Calculated properties

Formula; Space group; System; Theory; Remark; Result
InGaGe; No. 194; -; r2SCAN+D3(BJ); doubtful: it relaxed to a cell whose proportions differ from the given one's by over 8%; density of states within about 0.2 eV of the Fermi energy 0.312 states/eV per atom
Cs4GaVAs4; No. 23; (010) biaxial strain, ε = -2.4%; DFT-LDA; -; "density of states within about 0.2 eV of the Fermi energy 0.211 states/eV per atom; highest spin moment of any atom 0.059 μB"
NbCoCu; No. 74; -; r²SCAN; doubtful: the cells may be in different spin or electronic states, so their differences needn't come from the stated change; density of states within about 0.2 eV of the Fermi energy 0.929 states/eV per atom
TiNbN2; No. 187; at the lattice parameters of TiMoN2; GGA-PBEsol; -; "density of states within about 0.2 eV of the Fermi energy 0.572 states/eV per atom; mean magnitude of the group velocity on the Fermi surface 2.601 10⁵ m/s"
Nb2SSe2Te; No. 156; -; r²SCAN; -; density of states within about 0.2 eV of the Fermi energy 0.966 states/eV per atom
TaWMoRu; No. 216; (001) biaxial strain, ε = +3%; AM05; -; "density of states within about 0.2 eV of the Fermi energy 0.822 states/eV per atom; mean magnitude of the group velocity on the Fermi surface 3.618 10⁵ m/s; E(ε) − E(0) 41.16 meV/atom; mean in-plane stress σ∥ (positive = tensile) 13.85 GPa"
fcc Mo; -; -; rVV10; -; "density of states within about 0.2 eV of the Fermi energy 1.355 states/eV per atom; mean magnitude of the group velocity on the Fermi surface 5.127 10⁵ m/s"
Hf3NbC4; No. 221; -; GGA-PBEsol; -; "density of states within about 0.2 eV of the Fermi energy 0.202 states/eV per atom; G_VRH 202.1 GPa; Hill-averaged Young's modulus 486.3 GPa; elastic modulus C11 583.6 GPa; elastic modulus C12 117.6 GPa; elastic modulus C44 183.8 GPa"